compound, symmetry, system, theory, remark, "normal Hall coefficient at 295 K (low field along a, negative for n-type conduction) [×10⁻¹⁰ m³/C]", initial slope dρ_H/dB of the ordinary Hall resistivity at 295 K for B ∥ c (negative if electron-like) [×10⁻¹⁰ m³/C], "ordinary Hall coefficient R0 in the weak-field limit at 295 K, averaged over directions (negative for electron-like carriers) [×10⁻¹⁰ m³/C]"
hexagonal Ta3SnS6, "P63/mcm, No. 193", r2SCAN-optimized geometry, r2SCAN + spin-orbit coupling + Boltzmann transport with a constant mean free path, "the same calculation in r2SCAN missed its lab check; so anisotropic that a polycrystal's value can lie far from the mean; numerically unsure, as it hardly conducts in one direction", 12.2, 16.2, 13.5
tetragonal AlHf2, "I4/mcm, No. 140", r2SCAN-optimized geometry, PBEsol + Boltzmann transport with a constant mean free path, the same calculation in r2SCAN missed its lab check; so anisotropic that a polycrystal's value can lie far from the mean, 0.521, 5.66, 2.23